- wurtzite AlN with Mg on 16.7% of the cation sites and Ge on 16.7% of the cation sites, stress-free, one quasi-random Al32Mg8Ge8N48 cell, lowest unconstrained path found for polarization reversal in 48 formula units: PBEsol (remark: not checked against measurements) ferroelectric switching energy barrier 79.3 meV per formula unit
- Ge_2O≡Ge dangling bond near the Ge(001)/SiO₂ interface, Fermi level at the VBM of Ge, H₂ molecules as reference, 0.6 Å into Ge from interface 1: r2SCAN (remark: one site in one model; not checked against measurements) formation energy of the charge state +1 defect from the hydrogen-passivated site 0.97 eV, formation energy of the charge state 0 defect from the hydrogen-passivated site 0.83 eV, formation energy of the charge state -1 defect from the hydrogen-passivated site 0.64 eV
- beta-Ga2O3 in C2/m, Zn on Ga's site next to interstitial Li, in its lowest form at each charge: HSE06 (remark: the supercell may bias an open shell's anisotropy; not checked against measurements) rate of change of the formation energy with equibiaxial tensile strain in (001), charge +2, Fermi level at the top of the valence band -245 meV/%, strain coefficient of the formation energy for uniaxial stress along [100], tension positive, charge state q = +2, E_F = VBM -151 meV/%
- reaction MoBr4(g) + Si3H8(g) → MoSi2(s) + SiBr4(g) + 4 H2(g): ωB97M(2) with measured sublimation enthalpies and rev-vdW-DF2's formation energy of the solid (remark: the same calculation in ωB97M-V missed its lab check) heat of reaction at 298 K (ΔH) -4.98 eV
- tantalum in Im3̄m, nickel atoms randomly occupying tantalum lattice sites, N_defects/N_sites = 12.0/100, static ions, directional average: LDA + Kubo-Greenwood on PBEsol geometries residual resistivity ρ_0 47.9 micro-ohm cm, specific residual resistivity of the defects ρ_0/c 4.0 μΩ cm per % of sites
- hexagonal gallium nitride, Fe–N defect pair (Fe_Ga–Nᵢ), charge -1, spin 3/2, about Cs symmetry, nucleus: Ga with 4 N at 1.86 to 1.94 Å, 3.35 Å from the atom with the most spin, mean of 2 alike: PBEsol on HSE06 geometries ⁶⁹Ga quadrupolar coupling constant C_Q -13.5 MHz, net unpaired spin inside the atomic Voronoi polyhedron 0.007 electrons
- HCOO adsorbed on Rh(111) precovered with 1.9 (EtCp) per nm², 1.57 nm² cell: rev-vdW-DF2 q_Bader(ads) -0.60 e, ΔWF on adsorption 0.01 eV, highest harmonic wavenumber of the adsorbate 2889 1/cm
- AlN(10-10), with one F on each top Al and one H on each top N, surface F atom (bonded to Al, and to Mo of the adsorbate; level with the adsorbate-free surface's top heavy atom; one of 2 alike) beside intact adsorbed MoO2Cl2, coverage 1.08 per nm²: r²SCAN+rVV10 F–Al bond length 1.70 Å, substrate–adsorbate bond distance d(F–Mo) 2.43 Å
- copper (111) (clean starting surface, added bromine coverage 6.1 nm⁻²), recoil ejection of CuBr from the surface, kick along the outward normal to the group CuBr as a whole with ligands that it shared with its neighbours, which has 9 Cu-Cu and 2 Br-Cu bonds to the surface and whose Cu lies 2.03 Å below the highest atom, 0.66 nm² cell at 0 K: r²SCAN molecular dynamics (remark: not checked against measurements) estimated residual outward kinetic energy of CuBr after escape, for a recoil energy of 6.232 eV 0.52 eV, estimated residual outward kinetic energy of CuBr after escape, for a recoil energy of 6.937 eV 1.72 eV
- wurtzite zinc oxide in P6₃mc, Li–vacancy defect pair (Li_Zn–V_O), charge 0, spin 1/2, about Cs symmetry, nucleus: O with 4 Zn at 1.94 to 2.00 Å, 3.22 Å from the atom with the most spin, mean of 2 alike: r²SCAN on HSE06 geometries (remark: this charge is never the stable one; in a test radical the isotropic part was over 25% off the all-electron value) isotropic hyperfine interaction with the oxygen-17 nucleus -23.4 MHz, anisotropic ¹⁷O hyperfine coupling constant b (A∥ = a + 2b) -5.32 MHz
- SiO2 on 4H-SiC(1-100), Si dangling bond (backed by three C) (charge +1; 0.6 Å into the 4H-SiC from the interface; nearest its centre are Si at 0.0 Å, O at 1.8 Å and C at 1.8 Å) in a stack: PBEsol on HSE06 geometries (remark: atoms' shifts narrowly missed their lab check; one small model of the interface) average initial-state Si 2p BE shift due to the defect for the 3 atoms in the lower-valued of 2 groups 3.1 Å from its center 0.52 eV, mean initial-state Si 2p core-level shift (CLS) in binding energy due to the defect for 2 atoms at 3.1 Å from its centre (higher in value of 2 inequivalent sets there) 0.57 eV, Si 2p ΔBE due to the defect (initial state, single atom, r = 3.2 Å from the defect centre) 1.22 eV, C 1s ΔBE due to the defect (initial state, single atom, r = 3.3 Å from the defect centre) 0.51 eV, change in C 1s binding energy on introducing the defect (initial-state model, 2-atom average at 3.4 Å from the defect centre) 0.44 eV
- single iron adatom at the B-type step edge, with its triangular microfacet, on silver (111): transition-state theory on PBEsol with r²SCAN+rVV10's prefactor (remark: the same calculation in r2SCAN+rVV10 missed its lab check on barriers; the prefactor is assumed, and may be tenfold off; only a scale, as the barrier is under 3 kT) Γ_ex per path for step descent at 100 °C 1.6e+11 s⁻¹, Γ_ex per path for step descent at 250 °C 3.4e+11 s⁻¹, Γ_ex per path for step descent at 400 °C 5.1e+11 s⁻¹
- La₂Si₂O₇ in non-crystalline form, one Ar atom, at one cell's bottleneck, in a ring of 2 La, 2 Si and 4 O atoms, centred 1.89 Å from the nearest atom of the undisturbed glass, closest contact Ar to O 2.49 Å: transition-state theory on r²SCAN+rVV10 (remark: not checked against measurements; a learned potential made the glass; bonds of the glass change; uncertain by an order of magnitude or more; a real film may be far more permeable) log₁₀ gas permeability in mol·m/(m²·s·Pa), that cell, dilute limit, 25 °C -62.6, log₁₀ gas permeability in mol·m/(m²·s·Pa), that cell, dilute limit, 200 °C -44.8, log₁₀ gas permeability in mol·m/(m²·s·Pa), that cell, dilute limit, 400 °C -35.8, log₁₀ gas permeability in mol·m/(m²·s·Pa), that cell, dilute limit, 900 °C -26.7
- amorphous In-Ga oxide (In:Ga = 1:1), Ga atom (bonded to 5 O at 1.82 to 2.09 Å), defect-free, quenched sample 8: HSE06 on r²SCAN geometries (remark: such values missed their lab check; a learned potential made the glass) nuclear quadrupole coupling constant C_Q of ⁷¹Ga -14.8 MHz
- m-hafnium oxide, W–vacancy defect pair (W_Hf–V_Hf), net spin moment: 0 μB for charge 0, 1 μB for charge -1: HISS (remark: one charge is never the lowest (negative U); this method missed its lab check) (0/-) CTL above the VBM 1.92 eV, (0/-) CTL below the CBM 4.65 eV
- ordered Hf₀.₅Zr₀.₅O₂ in Pc, Mg–H defect pair (Mg_Hf–Hᵢ), net spin moment: 1 μB for charge -2, 0 μB for charge -3: r2SCAN (remark: one charge is never the lowest (negative U); the pair isn't bound at some charges; one vibration describes it poorly; from an extrapolated curve; such values missed their lab check) electron–phonon coupling strength (Huang–Rhys factor) in charge state -3, from the geometry of charge state -2 63
- zinc-blende gallium antimonide, Ag on the Ga site: r²SCAN+rVV10 with HSE06 band edges (remark: a further charge may be stable) maximum stable charge state, q_max 0.00 e, lowest stable charge state -2 e
- rock salt-type AlN:Sr,Ge (4.17% Sr, 4.17% Ge, relative to all cations), 0 GPa, Al₄₄Sr₂Ge₂N₄₈ quasirandom supercell, single configuration: PBEsol (remark: the same calculation in r2SCAN+rVV10 missed its lab check) energy difference from the wurtzite phase, E − E_wurtzite 318.7 meV per formula unit
- α-quartz silica, Zr–O defect pair (Zr_Si–Oᵢ), net spin moment: 0 μB for charge 0, 1 μB for charge -1: r2SCAN (remark: a lower electronic state was found; such barriers missed their lab check, and real ones can be far lower) ΔE_b for hole capture, q = -1 (classical, from potential energy curves along the configuration coordinate) 0.09 eV
- a-GaZnO (Ga:Zn = 1:1), Ga atom (bonded to 4 O; 3.57 Å from the defect) at an O vacancy holding one H (charge +1; as H on metal; the missing O was bonded to 2 Ga and 1 Zn; nearest metals Ga at 1.8 Å, Ga at 2.7 Å, Zn at 3.0 Å, Zn at 3.5 Å and Ga at 3.6 Å): LAK on r²SCAN geometries (remark: such values missed their lab check; a learned potential made the glass) nuclear quadrupole coupling constant C_Q of ⁷¹Ga 13.3 MHz
- rutile tin dioxide in P4₂/mnm, Ca on the Sn site, charge -1, spin 1/2, about Cs symmetry, nucleus: Sn with 6 O at 2.05 to 2.07 Å, 4.72 Å from the atom with the most spin, mean of 2 alike: HSE06 (remark: the isotropic part lacks core polarization) isotropic component of the tin-119 hyperfine tensor 16.0 MHz, anisotropic ¹¹⁹Sn hyperfine coupling constant b (A∥ = a + 2b) -0.97 MHz
- monoclinic ZrO2 in P21/c, Cl on O's site next to interstitial H, charge +1, spin 1/2, on the O site with 3 Zr at a mean 2.09 Å, about C1 symmetry, nucleus: Zr with 6 O at 2.11 to 2.27 Å and 1 Cl at 2.44 Å, with the most spin: DD-PBE0 on HSE06 geometries (remark: not checked against measurements; this charge is never the stable one) e²qQ/h (⁹¹Zr) -38.0 MHz
- amorphous InGaZnO4, O atom (of a hydroxyl; neighbours Ga at 1.88 Å (which has 4 O), In at 2.23 Å (6 O); H at 0.992 Å; 0.99 Å from the defect) at interstitial H (charge +1; as a hydroxyl; nearest metals Ga at 2.5 Å, Ga at 2.5 Å, In at 2.8 Å, In at 2.8 Å and Ga at 3.2 Å): LAK ΔSCF on r²SCAN geometries (remark: a learned potential made the glass; includes a lasting rearrangement of the glass; without the cell's charged background, about 0.2 eV higher per unit of positive charge) O 1s core-level binding energy shift relative to the O average in the defect-free film 0.84 eV
- a-In–Ga–Zn–O with cation ratio In:Ga:Zn = 10:1:1, O atom (neighbours Ga at 1.86 Å (which has 4 O), In at 2.18 Å (5 O), In at 2.41 Å (5 O), In at 2.42 Å (6 O); 2.45 Å from the defect) at interstitial H (charge -1; as H on metal; nearest metals In at 1.9 Å, In at 2.1 Å, Ga at 2.3 Å, Ga at 2.6 Å and In at 2.8 Å): HSE06 on r²SCAN geometries (remark: such values missed their lab check; a learned potential made the glass; usually not the lowest form at this charge) ¹⁷O QCC (C_Q) 3.81 MHz, asymmetry η_Q of the quadrupole coupling tensor 0.62